Simulation summary

r2SCAN+rVV10 gives the reaction O-H* + MoO2(acac)2 → O-MoO2(acac)* + Hacac (MoO2(acac)2 = bis(acetylacetonato)dioxomolybdenum) on amorphous Ta2O5 with 4.7 OH per nm² (1.27 nm² cell) (remark: one patch of a glass that a learned potential made; the slab has a lower form) a Bader partial charge on the reacting H atom in the transition-state structure of 0.65 e and a Bader partial charge on the reacting Mo atom in the transition-state structure of 2.82 e. DFT (r2SCAN) gives an In atom (with a share of the trapped electrons; neighbours O at 2.12, 2.15, 2.27 and 2.39 Å; nearest metal In at 2.96 Å; 1.67 Å from the defect) at an O vacancy (charge 0; the missing O was bonded to 2 In and 1 Ga; nearest metals In at 1.7 Å, In at 1.9 Å, Ga at 2.3 Å, In at 3.3 Å and In at 3.7 Å) in amorphous phase of In-Ga-Zn-O with 3:1:2 cation stoichiometry (remark: such values missed their lab check, which had only other elements; a learned potential made the glass; it may ionize in a larger cell) a QCC C_Q for In-115 of 266 MHz and an electric field gradient asymmetry parameter of 0.51. optB88-vdW//rev-vdW-DF2 gives SiF(CH3)2(a) → SiFCH3(a) + CH3(a) on the iridium (111) surface (remark: not checked against measurements) a reaction energy at infinite separation of the adsorbed species of -0.38 eV. rev-vdW-DF2 predicts that Ta(C2H4)F4* dissociation to TaF4* + C2H4* on Al3Ta(110)-Al (remark: this method puts whole depositions too far uphill) has a reaction energy at infinite separation of the adsorbed species of 0.40 eV. DFT (r2SCAN) gives a vanadium-on-In substitution in IGZO (ZnInGaO4) (R3m) an unpaired-electron count n_unp at a net charge of +2 of 0.0, an unpaired-electron count n_unp at a net charge of +1 of 1, an unpaired-electron count n_unp at a net charge of 0 of 2, a V site-projected magnetic moment inside the PAW augmentation sphere, defect charge +1 of 1.00 μ_B and a V site-projected magnetic moment inside the PAW augmentation sphere, defect charge 0 of 1.85 μ_B. r2SCAN+rVV10 gives layered hexagonal (held flat) AlN with Mg on 4.17% of the cation sites and Zr on 4.17% of the cation sites (stress-free, one quasi-random Al44Mg2Zr2N48 cell) an effective coordination number (ECN) of N of 4.6 and an average bond length of N of 1.958 Å. r2SCAN+rVV10 gives a parallel-plate capacitor of wurtzite-type Al0.67Sc0.33N(0001) with both Pt(111) plates grounded (8 cation planes thick, ordered alloy with zigzag chains of the rarer cation, fcc Pt strained to fit the film, abrupt single-domain model, with 1/3 N removed for each outermost cation at its top interface) (remark: not checked against measurements; such voltages were far off in lab checks, mostly with the wrong sign) a built-in voltage (ΦBn,top − ΦBn,bottom)/q at D = 0 of -0.99 V. r2SCAN+rVV10 gives one Ag atom on free-standing pristine monolayer GaS (where it lands) (remark: this method missed its lab check) a normal distance to the central plane of the 2D layer of 4.24 Å. harmonic transition-state theory on r2SCAN+rVV10//rev-vdW-DF2 gives the reaction CH2CCH* → CH2C* + CH* on Ru(0001) (remark: the same calculation in rev-vdW-DF2 missed its lab check on barriers) a log10 of the forward rate constant in s⁻¹ at 200 °C of 4.6, a log10 of the forward rate constant in s⁻¹ at 300 °C of 6.0, a log10 of the forward rate constant in s⁻¹ at 400 °C of 7.0 and a log10 of the reverse rate coefficient in s⁻¹ per surface site at 300 °C, for unit coverages of the reacting species of 0.5. r2SCAN+rVV10 on rescaled r2SCAN geometries predicts that interstitial H in iridium monosilicide (IrSi) (Pnma) (H at its most stable position, relative to H2 gas) (remark: not checked against measurements) has an energy of solution ΔE_sol (ZPE not included) of 0.59 eV and a solution energy including r2SCAN zero-point energy of 0.60 eV. DFT (PBEsol) predicts that the band of the Si-H stretch of SiH bonded to Si (one mode per cell) at the reacting site after the step SiH2CH3* → SiH* + CH4(g) (at two bonded surface atoms (Si-SiH2CH3 and Si-H)) on (110)-oriented silicon with hydrogen surface termination outside the reaction site (1.3 nm² surface cell) (remark: the product may have lower forms) has a ν̃_harm of 1936 1/cm. RPBE//rev-vdW-DF2 predicts that the reaction 2 NiCp2(g) + SiH4(g) → Ni2Si(s) + 4 CpH(g) (remark: this method missed its lab check, putting depositions too far uphill) has a ΔE_elec of reaction of -3.46 eV, a Gibbs free energy of reaction at 200 °C and 1 bar partial pressure of each gas of -3.96 eV, a Gibbs free energy of reaction at 300 °C and 1 bar partial pressure of each gas of -4.11 eV and a Gibbs free energy of reaction at 400 °C and 1 bar partial pressure of each gas of -4.25 eV. RPBE//r2SCAN+rVV10 gives the etch step *PtF + *F → PtF2(g) (the Pt is an adatom, and takes F from the terrace) on Pt(111) whose terrace holds 3.7 F atoms per nm² (1.07 nm² supercell) (remark: not checked against measurements; its electronic state is in doubt; the product is barely a minimum) a ΔE_rxn (to adsorbed products) of 0.14 eV. hybrid DFT (HSE06) gives an interstitial O2 molecule in a-InGaZnO of composition In:Ga:Zn = 1:4:1 (site by a void, relaxed structure for q = 0: triplet O2, zero metal coordination on each O) (remark: a learned potential made the glass; not checked against measurements, and a related check on crystals missed; one site in one model) an E_CBM - E(0/2-) of 0.36 eV, an E_CBM - E(0/1-) of 0.10 eV and an E_CBM - E(1-/2-) of 0.61 eV. r2SCAN-D4/SMD//B3LYP-D4 with no outer waters gives the aqueous conversion of [Sr(C6H4O2)(H2O)6] (distorted dodecahedral, singlet, ligand bound by 2 phenolic O) to [Sr(C6H5O2)(OH)(H2O)6] (capped square antiprismatic, singlet, ligand bound by 1 phenolic O and 1 phenolic OH, protonated at coordinated phenolic O) (balanced by liquid water; ligand, in any protonation state: catecholate) (remark: not checked against measurements) a ΔG° at 25 °C of 24.7 kJ mol⁻¹. r2SCAN+rVV10//rev-vdW-DF2 gives MoI3 adsorbed on the (110) facet of tetragonal-phase MoSi2 terminated by molybdenum and silicon (remark: the same calculation in rev-vdW-DF2 missed its lab check on binding energies) a harmonic-oscillator adsorption free energy at 10 Pa, 200 °C of -4.05 eV, a harmonic-oscillator adsorption free energy at 10 Pa, 300 °C of -3.75 eV and a harmonic-oscillator adsorption free energy at 10 Pa, 400 °C of -3.45 eV. DFT (r2SCAN) gives an In atom (bonded to 5 O; to 6 O without the defect; 2.19 Å from the defect) at an O vacancy (charge +2; the missing O was bonded to 2 In and 1 Zn; nearest metals Zn at 2.1 Å, In at 2.2 Å, In at 2.3 Å, In at 3.3 Å and Zn at 3.5 Å) in amorphous phase of In-Ga-Zn-O with 2:1:3 cation stoichiometry (remark: not checked against measurements; a learned potential made the glass; without the cell's charged background, about 0.2 eV higher per unit of positive charge; with the core hole its sign may differ) an In 1s binding energy shift in the initial-state approximation, relative to the In mean in the pristine film of 0.67 eV and an initial-state indium 1s core-electron binding energy minus that of the same atom without the defect of 0.81 eV. ωB97M-V/SMD//B3LYP-D4 with no outer waters gives the aqueous conversion of [Fe(NH3)2(H2O)4]²⁺ (octahedral, quintet) to [Fe(NH3)2(H2O)3]²⁺ (trigonal bipyramidal, quintet) (water in the balanced reaction taken as liquid) (remark: not checked against measurements) a ΔG° at 25 °C of 8.9 kJ mol⁻¹. ωB97M(2)//PBE0-D3(BJ) predicts that the gas-phase reaction SiF3I → SiF3 + I has a molar reaction enthalpy at 298 K of 329.5 kJ mol⁻¹. RPBE-D3//r2SCAN+rVV10 gives AlCl3 on the clean diamond(100)-(2×1) surface with symmetric dimers (molecular adsorption, coverage 0.99 nm⁻²) (remark: the same calculation in r2SCAN+rVV10 missed its lab check; partly dissociated, with a bond stretched by over 18%) an E_ads (vs. ½ Al2Cl6) of -1.42 eV. HISS gives missing O atom with H added, near the boundary of amorphous SiO2 on amorphous InGaZnO4 (at a depth of 6.4 Å in amorphous InGaZnO4 from interface 1) (remark: one site in one model; one charge is only metastable; the glass itself may hold the carrier; the passivant doesn't stay bonded at the defect; includes a wider rearrangement of the stack; an unsure charge correction; the same calculation in HSE06 missed its lab check) a +3/+1 CTL referenced to the VBM of amorphous InGaZnO4 of 3.62 eV. TASK gives oxygen vacancy near the a-Al2O3/a-SiO2 interface (1.4 Å from interface 2 in a-SiO2, coordinated by 1 Al and 1 Si) (remark: one site in one model; not converged with the cell's size; the same calculation in HSE06 missed its lab check) a +2/0 CTL referenced to the VBM of amorphous Al2O3 of 2.95 eV. B2GP-PLYP-D3(BJ)//ωB97X-D3(BJ) gives gaseous SnF4(PH3) (name: tetrafluoro(phosphine)tin) (remark: not checked against measurements) a VIE of 11.95 eV, an adiabatic ionisation potential (AIP) for forming the cation as weakly bound fragments of 9.91 eV, a vertical first electron affinity of 0.66 eV, an AEA to a weakly bound anionic complex of fragments of 2.00 eV and a vertical electron detachment energy of the weakly bound anionic fragment complex of 4.18 eV. hybrid DFT (HSE06) predicts that a complex of a vacancy on the N sublattice and interstitial H in aluminium nitride (AlN) (charge +1, spin 1/2, about C1 symmetry, nucleus: Al with 4 N at 1.88 to 1.90 Å, 3.02 Å from the atom with the most spin) (remark: this charge is never the stable one; the isotropic part lacks core polarization) has a smallest-magnitude principal component of A(²⁷Al) of 14.3 MHz, an intermediate-magnitude principal component of A(²⁷Al) of 14.4 MHz and a largest-magnitude principal component of A(²⁷Al) of 17.6 MHz. r2SCAN on r2SCAN+rVV10 geometries predicts that a Cl atom (in Cl3Nb; bonded to Nb; Cl-Nb 2.31 Å) of reacted NbCl5 (split into Cl3Nb (on Al and Ru) and 2 × Cl (on Al and Ru)) on pristine RuAl (110) facet (adsorbed at a surface density of 1.00 × 10¹⁴ per cm²) (remark: other products may be lower) has a Bader atomic charge q(Cl) in the electronic ground state of -0.56 e, a final-state Bader charge of Cl, including the core-hole charge of 0.02 e and a gain in QTAIM electron population of the adsorbate due to the core hole (exaggerates the charge transfer) of 0.79. r2SCAN+rVV10 predicts that the reaction MoO2Cl2 → MoO2Cl* + Cl* (dissociative adsorption) on bare Cu(111) (0.88 nm² cell) (remark: not checked against measurements) has an adsorption energy of the reactant before it reacts (negative values mean binding) of -1.45 eV, an energy change on going from the separated reactants to the product of -1.84 eV and a reaction energy ΔE, separated reactants → product, at the most favorable site found of -1.91 eV. rev-vdW-DF2 predicts that the band of the Hf-Cl stretch of Cl bonded to Hf (one mode per cell) at the reacting site after the step O-HfCl3* + H2O → O-HfCl2(OH)* + HCl (earlier: HfCl4 binds at O-H and loses Cl as HCl) on alpha-cristobalite SiO2 (101) surface carrying 4.9 × 10¹⁴ single silanols/cm² (1.6 nm² surface cell) (remark: the product may have lower forms) has a mean length of the bonds involved in the stretch of 2.344 Å. PBE0-D3(BJ) predicts that gaseous [Ta(NMe2)5]2 has a shortest Ta-N distance, centre to ligand of 1.981 Å, a longest center-to-ligand Ta-N distance of 2.039 Å, an IAO atomic charge at the Ta centre of 1.53 e, a net Bader charge on the Ta center of 2.69 e and an intramolecular distance between the two central atoms of 6.661 Å. r2SCAN+rVV10//rev-vdW-DF2 predicts that N(CH3)2* → CH3NCH2* + H* on Mo(111) (remark: not checked against measurements) has a reaction energy at infinite separation of the adsorbed species of -0.33 eV. RPBE on r2SCAN geometries predicts that Cr in solid solution in scandium trialuminide (Al3Sc) (Pm-3m) (rich limits from the elemental reference phases or the onset of spontaneous vacancy formation, neglecting secondary compound phases) (remark: the same calculation in r2SCAN missed its lab check) has an equilibrium activation energy for diffusion by the Al vacancy mechanism, relative to its most stable site (Al-rich limit) of 3.17 eV and a Sc-rich equilibrium activation enthalpy of diffusion via V_Al, with its most stable site as the zero of energy of 1.95 eV. r2SCAN+rVV10 gives the reaction Hf(SCH3)2* + F* + CH3SH(g) → Hf(SCH3)3* + HF(g) at a top Hf atom (originally bonded to 6 F) on HfF4(100) (1.52 nm² cell) (remark: not checked against measurements; a state may be metastable) a reaction energy ΔE for taking up the ligand of 0.87 eV. DD-r2SCAN predicts that interstitial H in beta-Si3N4 (P63/m) (net spin 0 μB at charge +1 and 1 μB at charge 0, in a metastable form at charge 0) (remark: one charge is never the lowest (negative U)) has a generalised configuration coordinate offset ΔQ between the +1 and 0 charge states of 2.05 amu^½ Å and a maximum ionic displacement between the +1 and 0 charge states of 0.19 Å.